Simulation summary

| Formula | Case | Method | Remark | Core-level C 1s binding-energy shift (relative to C bonded to 2 H, O and C in gaseous Sb(OEt)3) [eV] |
|---|---|---|---|---|
| hydroxylated α-cristobalite SiO2(101) (single silanols, 4.9 OH/nm²) | C atom (in C4H10O2Sb; bonded to 2 H, O and C; C-O 1.43 Å, C-C 1.51 Å) of the adsorbed product of the step O-H* + Sb(OEt)3 → O-Sb(OEt)2* + EtOH, adsorbed at an areal density of 0.61/nm² | HSE06 ΔSCF on r2SCAN+rVV10 geometries | not checked against measurements; the product may have lower forms; less sure, as electrons probably drifted into a level that the hole pulls down | -0.31 |